DFT results

Compound	Case	Method	Remark	Isotropic ¹⁷O hyperfine coupling [MHz]	Principal ¹⁷O hyperfine value (smallest in size) [MHz]	Principal ¹⁷O hyperfine value (middle in size) [MHz]	Principal ¹⁷O hyperfine value (largest in size) [MHz]
amorphous InGaZnO4	O atom (neighbours Ga at 1.88 Å (which has 3 O), Ga at 1.90 Å (4 O), Ga at 1.98 Å (5 O), In at 2.63 Å (6 O); 3.23 Å from the defect) at an O vacancy (charge +1; the missing O was bonded to 1 Ga and 3 Zn; nearest metals Ga at 1.6 Å, Zn at 2.0 Å, Zn at 2.7 Å, Zn at 2.8 Å and Ga at 3.6 Å)	HSE06 on r2SCAN geometries	not checked against measurements; a learned potential made the glass; this form is never the stable one in HSE06	-21.3	-9.3	-9.8	-44.9